The (11$\bar{2}$0) face of trigonal TlNiGaF$_6$ (thallium nickel gallium fluoride) [No. 149] (7.8 Å film) was studied in DFT-PBEsol, where its largest single-site spin moment (m$_{max}$) equals 1.671 Bohr magnetons.

Within r2SCAN+SOC, orthorhombic ordered Sn$_{0.0625}$Si$_{0.9375}$ [No. 25] is found to have a calculated maximum gap around the Fermi energy of 0.454 eV and a calculated E$_{LUMO}$ − E$_{HOMO}$ of 0.454 eV.

Within DFT-PBEsol, tetragonal Mg$_{23}$MnB$_8$N$_{24}$ [No. 107] is found to have a largest single-site spin moment (m$_{max}$) of 3.649 Bohr magnetons.

Within RPA@r2SCAN, cubic V$_3$Se (vanadium selenide) [No. 223] is found to have a formation enthalpy of -0.3 eV atom⁻¹.

N substituting for C in U2RuC2 [I4/mmm] (1 in 10) was studied in DFT-PBEsol, where its unit-cell parameter a equals 3.398 Å, its c-axis length equals 12.29 Å, its average distance from the dopant site to its 6 nearest neighbors equals 2.343 Å and its lattice volume change on a per-atom basis equals -0.134 %.

I substituting for Se (4-fold site) in BaMgCuSe3 [Cmcm] (1 in 18) was studied in MGGAC, where its D(E) averaged from about 0.4 eV below to about 0.4 eV above E$_F$ equals 0.672 states/eV per atom.

Within r2SCAN+rVV10, tetragonal intermetallic RuNiAl$_2$ [No. 123] is found to have a calculated bandgap energy of 0.0 eV.

Within N12, rhombohedral K$_4$Au$_7$Ge$_2$ (potassium gold germanide) [No. 166] is found to have a D(E) averaged from about 0.4 eV below to about 0.4 eV above E$_F$ of 0.246 states/eV per atom.

The Sn$_{Ga}$ defect (site 2 of 2) in monoclinic Ga$_3$Al$_4$BN$_8$ [No. 8] (1 in 12) was studied in DFT-r2SCAN, where its net spin magnetization integrated over the cell equals 1 Bohr magnetons and its largest single-site spin moment (m$_{max}$) equals 0.121 Bohr magnetons.

Within DFT-PBEsol, the Rh$_{Co}$ defect in tetragonal intermetallic Mn$_3$Co [No. 123] (1 in 8) (remark: doubtful) is found to have a D(E) averaged from about 0.4 eV below to about 0.4 eV above E$_F$ of 1.065 states/eV per atom, a spin polarization near E$_F$ of 54.56 %, a net spin magnetization integrated over the cell of 45.98 Bohr magnetons and a largest single-site spin moment (m$_{max}$) of 2.504 Bohr magnetons.

Within DFT-HSE06, the (100) surface of Cd2Zn3S4Se [Imm2] (5.9 Å film) is found to have a valence band maximum below the vacuum level of 6.3 eV.

Within DFT-r2SCAN, rhombohedral YInSe$_2$ (yttrium indium selenide) [No. 160] is found to have a volume of 29 Å3/atom.

The neutral Li$_{i}$ defect in trigonal PtPbAsO$_6$ [No. 149] (27-atom cell, from the pure elements) was studied in DFT-HSE06 (remark: doubtful: it includes the strain energy of another functional's geometry), where its formation enthalpy equals -3.6 eV.

The In$_{Au}$ defect in tetragonal intermetallic CrPd$_9$Au$_2$ [No. 123] (1 in 4) was studied in DFT-PBEsol (remark: not the ground state; doubtful), where its energy of substitution equals -1.6 eV.

Within HISS, In substituting for Pd in La4PdZn [P4/mcc] (1 in 4) (remark: doubtful: it relaxed to a cell whose proportions differ from the given one's by over 8%) is found to have a D(E) averaged from about 0.4 eV below to about 0.4 eV above E$_F$ of 1.147 states/eV per atom.

triclinic TlPb$_5$Sn$_2$S$_4$Se$_4$ [No. 2] (far pair) was studied in DFT-r2SCAN, where its unit-cell parameter a equals 9.496 Å, its b-axis length equals 9.486 Å, its c-axis length equals 11.37 Å and its d$_{min}$(Tl–Tl) equals 7.308 Å.